{"formula": "CuCmO2", "sg": "R-3m", "xc": "r2SCAN shifted to the HSE06 gap", "static index of refraction (electronic only)": 2.13, "ε_inf": 4.53, "refractive index n (λ = 589 nm)": 2.21, "optical anisotropy Δn in the long-wavelength limit": 0.127, "birefringence at 589 nm": 0.153, "V-number": 18}
{"formula": "Rb₄AgAuP₂", "sg": "C2/m", "xc": "r2SCAN+rVV10 shifted to the HSE06 gap", "static index of refraction (electronic only)": 2.52, "ε_inf": 6.37, "refractive index n (λ = 589 nm)": 3.14, "optical anisotropy Δn in the long-wavelength limit": 0.515, "birefringence at 589 nm": 1.080, "direct absorption onset at α = 1 μm⁻¹ [eV]": 2.12}
{"formula": "Cs2CaI3Br", "sg": "Immm", "xc": "r2SCAN+rVV10 shifted to the HSE06 gap", "static index of refraction (electronic only)": 1.77, "ε_inf": 3.13, "refractive index n (λ = 589 nm)": 1.81, "optical anisotropy Δn in the long-wavelength limit": 0.024, "birefringence at 589 nm": 0.028, "V-number": 27}
{"formula": "AcPuO₅", "sg": "Immm", "xc": "r2SCAN shifted to the HSE06 gap", "static index of refraction (electronic only)": 2.14, "ε_inf": 4.60, "refractive index n (λ = 589 nm)": 2.26, "optical anisotropy Δn in the long-wavelength limit": 0.060, "birefringence at 589 nm": 0.143, "V-number": 11}